LAK on r2SCAN geometries predicts that InGaZnO4 in the R3m structure with 6.25% H occupancy of the O positions (dopant density 3.1×10²¹ cm⁻³) (crystal with Ga and Zn in separate layers, periodic array of neutral dopants, site beside 1 Ga and 3 Zn, at the undoped r2SCAN lattice, no spin-orbit coupling) (remark: not checked against measurements) has a shift of the valence band edge on doping (aligned at the host's cores) of -0.306 eV, a spectral weight kept by the valence band edge of 58 %, a share of the valence band edge on H of 0.0 %, a shift of the conduction band edge on doping (aligned at the host's cores) of 0.344 eV, a spectral weight kept by the conduction band edge of 86 % and a share of the conduction band edge on H of 4.0 %. LAK on r2SCAN geometries gives Cd-doped InAs (F-43m, 2.8×10²⁰ cm⁻³, 1.56% of In sites substituted) (non-SOC calculation, ordered array of charge-neutral dopants, undoped r2SCAN+rVV10 cell parameters) (remark: not checked against measurements) a shift of the valence band edge on doping (aligned at the host's cores) of 0.049 eV, a spectral weight kept by the valence band edge of 96 %, a share of the valence band edge on Cd of 1.6 %, a shift of the conduction band edge on doping (aligned at the host's cores) of 0.033 eV, a spectral weight kept by the conduction band edge of 99 % and a share of the conduction band edge on Cd of 0.5 %. LAK on r2SCAN geometries predicts that silicon-doped germanium (Fd-3m) with a substitutional dopant concentration of 6.8×10²⁰ cm⁻³ (1.56 at.%) (non-SOC calculation, ordered array of neutral impurities, host at its undoped r2SCAN lattice constants, conduction band edge defined at L) (remark: not checked against measurements) has a shift of the valence band edge on doping (aligned at the host's cores) of -0.011 eV, a spectral weight kept by the valence band edge of 100 %, a share of the valence band edge on Si of 1.0 %, a shift of the conduction band edge on doping (aligned at the host's cores) of 0.002 eV, a spectral weight kept by the conduction band edge of 100 % and a share of the conduction band edge on Si of 0.9 %. DFT-r2SCAN predicts that SiC (polytype 3C, space group F-43m, dopant Al, Si-site dopant occupancy 6.25%, concentration 3.0×10²¹ cm⁻³) (periodically doped with neutral impurities, r2SCAN cell parameters from before doping, excluding SOC) (remark: not checked against measurements) has a shift of the valence band edge on doping (aligned at the host's cores) of 0.136 eV, a spectral weight kept by the valence band edge of 93 %, a share of the valence band edge on Al of 3.1 %, a shift of the conduction band edge on doping (aligned at the host's cores) of 0.136 eV, a spectral weight kept by the conduction band edge of 99 % and a share of the conduction band edge on Al of 3.3 %. TASK on r2SCAN geometries gives heavily magnesium-doped GaAs (F-43m, 1.4×10²¹ dopant atoms/cm³ on 6.25% of the gallium sites) (periodically doped with neutral impurities, r2SCAN cell parameters from before doping, excluding SOC) (remark: not checked against measurements) a shift of the valence band edge on doping (aligned at the host's cores) of 0.093 eV, a spectral weight kept by the valence band edge of 97 %, a share of the valence band edge on Mg of 0.6 %, a shift of the conduction band edge on doping (aligned at the host's cores) of 0.197 eV, a spectral weight kept by the conduction band edge of 90 % and a share of the conduction band edge on Mg of 0.2 %. r2SCAN on r2SCAN+rVV10 geometries predicts that Cl-doped 2H-WS2 (P63/mmc, 6.25% of S sites substituted, 2.3×10²¹ cm⁻³) (bulk layered compound, periodic impurities in the neutral charge state, lattice vectors from r2SCAN+rVV10 before doping, SOC off) (remark: not checked against measurements) has a shift of the valence band edge on doping (aligned at the host's cores) of -0.071 eV, a spectral weight kept by the valence band edge of 97 %, a share of the valence band edge on Cl of 0.5 %, a shift of the conduction band edge on doping (aligned at the host's cores) of -0.217 eV, a spectral weight kept by the conduction band edge of 82 % and a share of the conduction band edge on Cl of 4.3 %. HSE06 on r2SCAN geometries predicts that P-doped SiGe (F-43m, 3.7×10²⁰ cm⁻³, 1.56% of Si sites substituted) (neutral dopants arranged periodically in an ordered alloy, fixed undoped r2SCAN cell, without spin-orbit interaction) (remark: not checked against measurements) has a shift of the valence band edge on doping (aligned at the host's cores) of -0.026 eV, a spectral weight kept by the valence band edge of 99 %, a share of the valence band edge on P of 0.6 %, a shift of the conduction band edge on doping (aligned at the host's cores) of -0.045 eV, a spectral weight kept by the conduction band edge of 97 % and a share of the conduction band edge on P of 3.1 %. HSE06 on r2SCAN geometries predicts that InGaZnO4 in the R3m structure with 11.1% Ge occupancy of the In positions (dopant density 1.4×10²¹ cm⁻³) (layered Ga/Zn ordering, periodically repeated neutral impurities, r2SCAN lattice of the pure host crystal, spin-orbit coupling not included) (remark: not checked against measurements) has a shift of the valence band edge on doping (aligned at the host's cores) of 0.016 eV, a spectral weight kept by the valence band edge of 98 %, a share of the valence band edge on Ge of 0.0 %, a shift of the conduction band edge on doping (aligned at the host's cores) of -0.298 eV, a spectral weight kept by the conduction band edge of 97 % and a share of the conduction band edge on Ge of 4.1 %. LAK on r2SCAN+rVV10 geometries gives Br-doped 2H-WS2 (P63/mmc, 6.25% of S sites substituted, 2.3×10²¹ cm⁻³) (bulk layered compound, periodic impurities in the neutral charge state, lattice vectors from r2SCAN+rVV10 before doping, SOC off) (remark: not checked against measurements) a shift of the valence band edge on doping (aligned at the host's cores) of -0.060 eV, a spectral weight kept by the valence band edge of 97 %, a share of the valence band edge on Br of 0.4 %, a shift of the conduction band edge on doping (aligned at the host's cores) of -0.247 eV, a spectral weight kept by the conduction band edge of 83 % and a share of the conduction band edge on Br of 4.7 %. DFT-r2SCAN gives Zn-doped GaN (P63mc, 2.78% of Ga sites substituted, 1.2×10²¹ cm⁻³) (periodically doped with neutral impurities, r2SCAN cell parameters from before doping, excluding SOC) (remark: not checked against measurements) a shift of the valence band edge on doping (aligned at the host's cores) of 0.146 eV, a spectral weight kept by the valence band edge of 81 %, a share of the valence band edge on Zn of 5.9 %, a shift of the conduction band edge on doping (aligned at the host's cores) of 0.065 eV, a spectral weight kept by the conduction band edge of 100 % and a share of the conduction band edge on Zn of 0.7 %. DFT-r2SCAN predicts that Sn-doped InP (F-43m, 3.1×10²⁰ cm⁻³, 1.56% of In sites substituted) (non-SOC calculation, ordered array of charge-neutral dopants, undoped r2SCAN+rVV10 cell parameters) (remark: not checked against measurements) has a shift of the valence band edge on doping (aligned at the host's cores) of -0.019 eV, a spectral weight kept by the valence band edge of 99 %, a share of the valence band edge on Sn of 0.2 %, a shift of the conduction band edge on doping (aligned at the host's cores) of -0.068 eV, a spectral weight kept by the conduction band edge of 94 % and a share of the conduction band edge on Sn of 2.8 %. HSE06 on r2SCAN geometries predicts that InP (F-43m) with Mg on 6.25% of the In sites (1.2×10²¹ cm⁻³) (periodic array of neutral dopants, at the undoped r2SCAN+rVV10 lattice, no spin-orbit coupling) (remark: not checked against measurements) has a shift of the valence band edge on doping (aligned at the host's cores) of 0.070 eV, a spectral weight kept by the valence band edge of 99 %, a share of the valence band edge on Mg of 0.5 %, a shift of the conduction band edge on doping (aligned at the host's cores) of 0.155 eV, a spectral weight kept by the conduction band edge of 97 % and a share of the conduction band edge on Mg of 0.6 %.